Computed values

Mo-doped Ir Σ5 (210)[001] symmetric tilt grain boundary (fcc), areal solute density 1/0.83 nm⁻²
functional: r2SCAN meta-GGA
remark: this method missed its lab check
segregation energy at the preferred site with respect to the substitutional position in bulk Ir (negative = exothermic): -0.09 eV